SiBr2* → SiBr* + Br* on Si-terminated HfSi(210) (b < c < a) / rev-vdW-DF2 / Si-Br distance in the transition state (breaking bond): 3.16 Å / magnitude of the transition state's imaginary frequency (rigid slab): 72 cm-1 / net Bader charge on the adsorbate in the transition state: -0.88 e / zero-point correction to the forward barrier: -0.01 eV
α-In2Se3-like monolayer Ga2O3, in a form with sixfold metals and the middle anion centred (AbCaB), on the polar form's lattice / r²SCAN+rVV10 (remark: not checked against measurements) / energy relative to the polar form: 89.23 meV per 5-atom cell
HfZrO4 (Pc), Au on Hf's site, polar orthorhombic phase, Hf and Zr in alternate (001) planes, charge 0, spin 1/2, about C1 symmetry, nucleus: O with 2 Zr at 2.06 to 2.13 Å and 1 Au at 2.20 Å, with the most spin / HSE06 / net p spin on the atom (in its PAW sphere): 0.392 electrons
gaseous ZrO(OH)2, name: dihydroxooxozirconium / binary-encounter-Bethe (BEB) theory on G0W0 levels//ωB97X-D3(BJ) (remark: not checked against measurements) / electron-impact ionization rate coefficient (Maxwellian electrons, kT = 2 eV): 2.3e-16 m³/s / electron-impact ionization rate coefficient (Maxwellian electrons, kT = 3 eV): 2e-15 m³/s / electron-impact ionization rate coefficient (Maxwellian electrons, kT = 5 eV): 1.4e-14 m³/s / electron-impact ionization rate coefficient (Maxwellian electrons, kT = 10 eV): 7e-14 m³/s
single W adatom on the Cu(111) surface whose outermost layer is one-quarter Cr / transition-state theory on PBEsol (remark: not checked against measurements; a lower route may have been missed; functionals disagree on its spin; the added element's arrangement is assumed) / rate per path of hopping in the easiest direction (25 °C): 2.9e-09 s⁻¹ / rate per path of hopping in the easiest direction (100 °C): 4.2e-05 s⁻¹ / rate per path of hopping in the easiest direction (250 °C): 2.4 s⁻¹ / rate per path of hopping in the easiest direction (400 °C): 1000 s⁻¹
reaction (CH3)2NNH2* → N(CH3)2* + NH2* on Ir(111) precovered with 1.9 hfac per nm², 1.61 nm² cell, hfac: hexafluoroacetylacetonate / optB88-vdW//rev-vdW-DF2 (remark: the same calculation in rev-vdW-DF2 missed its lab check on clean surfaces' barriers) / activation barrier from the adsorbed reactant: 0.30 eV
aqueous conversion of [PbBr(H2O)4]⁺ (roughly square pyramidal, singlet) to [PbBr(H2O)2]⁺ (trigonal pyramidal, singlet), balanced by liquid water / ωB97M-V/SMD//B3LYP-D4 with no outer waters (remark: not checked against measurements) / standard Gibbs energy change at 25 °C: -6.2 kJ/mol
molybdenum substituted for scandium at the symmetrical Σ11 (113)[1-10] tilt boundary in Al3Sc with the L1_2 structure, substituting for Sc 2.6 Å from the boundary plane, one solute atom per 1.11 nm² / r2SCAN (remark: not checked against measurements) / segregation energy from a substitutional site in bulk Al3Sc (negative if bound): -0.36 eV
a-InGaZnO (In:Ga:Zn = 1:4:1), Ga atom (bonded to 4 O at 1.81 to 1.90 Å) (the higher in coupling of 2 such), defect-free, quenched sample 5 / r²SCAN with semicore states (remark: such values missed their lab check; a learned potential made the glass) / quadrupole coupling C_Q of ⁷¹Ga: 18.2 MHz
amorphous gallium-zinc oxide (1:5 Ga:Zn), O atom (neighbours Ga at 1.84 Å (which has 4 O), Zn at 1.93 Å (4 O), Zn at 2.03 Å (5 O), Zn at 2.04 Å (4 O); 3.05 Å from the defect) at interstitial H (charge -1; as H on metal; nearest metals Zn at 1.7 Å, Zn at 1.8 Å, Zn at 2.9 Å, Zn at 3.0 Å and Ga at 3.1 Å) / HSE06 on r²SCAN geometries (remark: such values missed their lab check; a learned potential made the glass; usually not the lowest form at this charge) / quadrupole coupling C_Q of ¹⁷O: 2.89 MHz / field-gradient asymmetry η: 0.75
CuAl2 (copper dialuminide) (I4/mcm, #140), Zn randomly substituted for Al, 6.2 per 100 lattice sites, or 9% of the Al sites / PBEsol / typical distance from Zn to the nearest Zn: 3.68 Å / typical distance from Zn to the nearest Cu: 2.56 Å / typical distance from Zn to the nearest Al: 2.69 Å / typical distance from Cu to the nearest Cu: 2.39 Å / typical distance from Cu to the nearest Al: 2.54 Å / typical distance from Al to the nearest Al: 2.70 Å
the reaction SiH2Cl2* → SiH2Cl* + Cl* on Ni/Si-terminated NiSi(111) precovered with 1.3 iPr-amd per nm², 1.54 nm² cell, iPr-amd: N,N'-diisopropylacetamidinate / optB88-vdW//rev-vdW-DF2 (remark: the same calculation in rev-vdW-DF2 missed its lab check on clean surfaces' barriers) / activation barrier from the adsorbed reactant: 0.60 eV / reverse activation barrier from the separately adsorbed products: 1.72 eV / energy of the transition state relative to the gas-phase reactant: -0.08 eV